{"formula": "ordered ScTe0.75Se0.25", "sg": "Cmmm", "xc": "r²SCAN", "Re(ε) at 633 nm": -0.66, "optical dielectric constant (imaginary part, 633 nm)": 5.2}
{"formula": "Sr2Ag2Au", "sg": "C2/m", "xc": "r²SCAN", "bulk elastic modulus [GPa]": 38}
{"formula": "ScFeRh4Al2", "sg": "P4/mmm", "xc": "r²SCAN", "bulk elastic modulus [GPa]": 196}
{"formula": "MnCa6N5", "sg": "P6_3/mcm", "xc": "HSE", "theoretical Eg [eV]": 2.38}
{"formula": "GaZnIrRu", "sg": "F-43m", "xc": "r²SCAN", "ε2^inter(0.5 eV)": 38, "ε2^inter(0.75 eV)": 21, "ε2^inter(1 eV)": 7.6, "ε2^inter(1.25 eV)": 4.4, "ε2^inter(1.5 eV)": 4.8, "ε2^inter(2 eV)": 5.5}
{"formula": "Au2NiSb6", "sg": "P-31m", "xc": "r²SCAN+rVV10", "ε2^inter(0.5 eV)": 120, "ε2^inter(0.75 eV)": 71, "ε2^inter(1 eV)": 59, "ε2^inter(1.25 eV)": 47, "ε2^inter(1.5 eV)": 44, "ε2^inter(2 eV)": 27}
{"formula": "BiAg7Se6", "sg": "R3", "xc": "r²SCAN", "Fermi-level DOS including spin-orbit effects [per eV per atom]": 0.62}
{"formula": "Tl2NpI4Br2", "sg": "C2/m", "xc": "r²SCAN+U", "E_hull [meV/atom]": 38, "ρ_calc [g/cm^3]": 5.81}
{"formula": "In3MoZr4", "sg": "P4/mmm", "xc": "r²SCAN", "ε2^inter(0.5 eV)": 35, "ε2^inter(0.75 eV)": 34, "ε2^inter(1 eV)": 42, "ε2^inter(1.25 eV)": 36, "ε2^inter(1.5 eV)": 26, "ε2^inter(2 eV)": 24}
{"formula": "ScTiS", "sg": "P4/nmm", "xc": "r²SCAN", "ΔHf [eV atom⁻¹]": -1.36}
{"formula": "Ge3SeS2", "sg": "P2_1/m", "xc": "r²SCAN+rVV10", "electron effective mass at 8° from the a axis [m_e]": 0.15, "me* along b [m_e]": 0.18, "electron m* at 8° relative to the a–b plane normal [m_e]": 0.73}
{"formula": "SnSb2Te3", "sg": "P-3m1", "xc": "r²SCAN+rVV10", "volume-specific absorption cross-section σ_abs/V of a small sphere in H₂O (400–700 nm) [μm²/μm³]": 8.3, "volume-specific absorption cross-section σ_abs/V of a small sphere in H₂O (700–1350 nm) [μm²/μm³]": 2.6}
{"formula": "Ca2Au6Sn3", "sg": "P-62m", "xc": "r²SCAN", "Drude plasma energy ħΩ_p [eV]": 3.72, "rms band velocity at the Fermi level [×10⁵ m/s]": 5.75, "λ × ρ0 [×10⁻¹⁶ Ω m²]": 23.5, "minimum plasma energy ħω_p [eV]": 2.94, "maximum Drude plasma frequency [eV]": 4.93, "ρλ product along the best axis [×10⁻¹⁶ Ω m²]": 14.0}
{"formula": "ordered Sr0.5Ca0.5LaIn2", "sg": "R-3m", "xc": "r²SCAN", "strontium electric field gradient (Vzz) [×10²¹ V/m²]": -0.29, "quadrupole asymmetry parameter for strontium": 0.00, "magnitude of CQ(Sr) [MHz]": 2.11, "highest zero-field quadrupole resonance frequency of the Sr nuclei [MHz]": 0.352, "calcium electric field gradient (Vzz) [×10²¹ V/m²]": 0.09, "quadrupole asymmetry parameter for calcium": 0.00}
{"formula": "ZnAuLaSr", "sg": "F-43m", "xc": "r²SCAN", "unscreened Drude plasma energy [eV]": 4.32, "lowest plasmon energy [eV]": 4.40, "extent of the optically clear region above the plasmon energy [eV]": 0.00, "plasmonic quality factor −ε1/ε2 at 633 nm": 0.37, "opaque-surface solar absorptance α_sol [%]": 37, "fraction of daylight transmitted by a 10-nm-thick film [%]": 37}
{"formula": "GaSiSe3", "sg": "C2/m", "xc": "r²SCAN+rVV10", "CBM effective mass [m_e]": 0.91}
{"formula": "BiGdO2S", "sg": "P3m1", "xc": "r²SCAN", "CBM effective mass [m_e]": 0.68}
{"formula": "MnNaCsCl6", "sg": "P312", "xc": "r²SCAN+U+rVV10", "average Cs Bader charge [e]": 0.90, "average Na Bader charge [e]": 0.88, "average Mn Bader charge [e]": 1.68, "average Cl Bader charge [e]": -0.58}
{"formula": "AgZn2Ga8", "sg": "P-1", "xc": "r²SCAN", "first-neighbor distance r(Zn–Ga) [angstrom]": 2.61, "smallest gallium–gallium separation d_min [angstrom]": 2.69, "first-neighbor distance r(Ag–Ga) [angstrom]": 2.71}
{"formula": "Ti3Se", "sg": "Cmcm", "xc": "r²SCAN", "modulus of rigidity (G) [GPa]": 68.7, "Young's modulus [GPa]": 176, "Poisson ratio (ν)": 0.28, "ρ_calc [g/cm^3]": 5.67, "bulk modulus [GPa]": 135, "A^U": 0.19}
{"formula": "Fe2BiSr3O9", "sg": "P-3m1", "xc": "r²SCAN+U", "electronic DOS at the Fermi energy [per eV per atom]": 0.065}
{"formula": "YZnSbO", "sg": "P4/nmm", "xc": "r²SCAN", "hydrostatic pressure coefficient of the energy gap [meV/GPa]": 19.1, "theoretical band gap volume deformation potential [eV]": -1.39, "theoretical change in the smallest direct energy gap per unit volumetric strain [eV]": -0.67, "bulk modulus [GPa]": 72.6}
{"formula": "UMnSr2S5", "sg": "Cmc2_1", "xc": "r²SCAN", "E_hull [meV/atom]": 25, "cohesive energy (E_coh) [eV atom⁻¹]": 4.95, "ρ_calc [g/cm^3]": 4.74, "SOC-corrected formation energy [eV atom⁻¹]": -1.947}
{"formula": "TiVS2", "sg": "Pmma", "xc": "r²SCAN", "CIELAB lightness": 69, "CIELAB a*": 1, "b* value": 7, "CIELAB chroma": 7}
{"formula": "MoSBr", "sg": "F-43m", "xc": "r²SCAN with spin–orbit coupling", "spin splitting ΔEVB [meV]": 110, "spin splitting of the conduction band [meV]": 0.00}
{"formula": "InFe8Zr3", "sg": "R3m", "xc": "r²SCAN", "d ln M/d ln V": 1.06, "bulk modulus [GPa]": 134}
{"formula": "IrRhCl6", "sg": "C2", "xc": "r²SCAN+rVV10", "binding energy per atom relative to free atoms (SOC included) [eV atom⁻¹]": 3.38}
{"formula": "K2Sb4O11", "sg": "C2/m", "xc": "r²SCAN", "O 2p PDOS per atom integrated over occupied states": 5.1, "occupied O 2p band centre relative to the VBM [eV]": -2.00}
{"formula": "GaCoLa2", "sg": "P2_1/m", "xc": "r²SCAN", "avg. Bader vol. (La) [Å3]": 26.2, "avg. Bader vol. (Co) [Å3]": 22.6, "avg. Bader vol. (Ga) [Å3]": 26.7}
{"formula": "GaY4S3", "sg": "I4/mmm", "xc": "r²SCAN", "Y 4d PDOS per atom integrated over occupied states": 2.1, "Ga 4s PDOS per atom integrated over occupied states": 1.2, "EF-referenced center of mass of the occupied Ga 4s partial DOS [eV]": -6.19, "Ga 4p PDOS per atom integrated over occupied states": 2.5, "EF-referenced center of mass of the occupied Ga 4p partial DOS [eV]": -1.26, "S 3p PDOS per atom integrated over occupied states": 4.7}
{"formula": "ScNi6Zn6", "sg": "Immm", "xc": "r²SCAN", "Sc 3d PDOS per atom integrated over occupied states": 2.1, "EF-referenced center of mass of the occupied Sc 3d partial DOS [eV]": -2.26, "Ni 3d PDOS per atom integrated over occupied states": 9.0, "EF-referenced center of mass of the occupied Ni 3d partial DOS [eV]": -1.79, "Zn 3d PDOS per atom integrated over occupied states": 10, "EF-referenced center of mass of the occupied Zn 3d partial DOS [eV]": -7.35}
{"formula": "Mg2Ag2Ga", "sg": "Cmc21", "xc": "r²SCAN", "Ag 4d PDOS per atom integrated over occupied states": 9.8, "EF-referenced center of mass of the occupied Ag 4d partial DOS [eV]": -5.42, "Ga 4s PDOS per atom integrated over occupied states": 1.6, "EF-referenced center of mass of the occupied Ga 4s partial DOS [eV]": -6.39, "Ga 4p PDOS per atom integrated over occupied states": 3.2, "EF-referenced center of mass of the occupied Ga 4p partial DOS [eV]": -2.86}